First-principles data

formula & space group & functional & result \\
\hline
tetragonal Ti$_{3}$Ru$_{2}$Au & P4/mmm, tetragonal & r2SCAN meta-GGA & nearest neighbours (Ti–Ru) 2.64 Å; nearest neighbours (Ti–Au) 2.85 Å \\
orthorhombic Ca$_{2}$Zn$_{5}$Ga$_{3}$ & Ibam, orthorhombic & r2SCAN meta-GGA & interband ε2 (0.5 eV) 61; interband ε2 (0.75 eV) 31; interband ε2 (1 eV) 19; interband ε2 (1.25 eV) 16; interband ε2 (1.5 eV) 15; interband ε2 (2 eV) 13 \\
tetragonal cerium niobate & I4$_{1}$/a, tetragonal & r2SCAN+U & electron mass (in the ab plane) 4.5 m_e; electron mass (along c) 37 m_e \\
monoclinic Ti$_{8}$C$_{3}$N$_{2}$ & C2/m, monoclinic & r2SCAN meta-GGA & states at the Fermi level 0.44 per eV per atom \\
AgScS2 & R3m & r2SCAN meta-GGA & volume 20.9 Å³/atom \\
C28H26N2O4Ti & C2 & r2SCAN+rVV10 & electrons per atom (filled shells, C 2p) 2.8; band centre from the valence band top (filled shells, C 2p) -5.01 eV; electrons per atom (filled shells, O 2p) 4.4; band centre from the valence band top (filled shells, O 2p) -4.80 eV \\
tetragonal LaAu$_{4}$Cd$_{2}$ & I4/mmm, tetragonal & r2SCAN meta-GGA & states at the Fermi level per eV per atom of its element (La 5d) 0.96; states at the Fermi level per eV per atom of its element (La 4f) 0.13; states at the Fermi level per eV per atom of its element (Au 5d) 0.055; states at the Fermi level per eV per atom of its element (Cd 4d) 0.006 \\
monoclinic NaC$_{6}$O$_{2}$Br$_{4}$ & P2$_{1}$/c, monoclinic & r2SCAN+rVV10 & elastic constant (C11) 70.8 GPa; elastic constant (C12) 12.1 GPa; elastic constant (C13) 3.7 GPa; elastic constant (C22) 32.8 GPa; elastic constant (C23) 8.7 GPa; elastic constant (C33) 24.1 GPa \\
monoclinic K$_{4}$(O$_{2}$)Br$_{3}$ & C2/c, monoclinic & r2SCAN+rVV10 & magnetisation 0.044 T \\
monoclinic (NH$_{4}$)$_{2}$C$_{8}$O$_{4}$F$_{4}$ & C2/m, monoclinic & r2SCAN+rVV10 & distance to the next valence band 0.03 eV \\
Sr2Zn3Ga & Fmmm & r2SCAN meta-GGA & reflectance (450 nm) 42 %; reflectance (550 nm) 64 %; reflectance (633 nm) 76 %; reflectance (650 nm) 77 % \\
orthorhombic LiWSbO$_{6}$ & Pbcn, orthorhombic & r2SCAN shifted to the HSE06 gap & refractive index at 589 nm (along a) 2.09; refractive index at 589 nm (along b) 2.02; refractive index at 589 nm (along c) 2.09 \\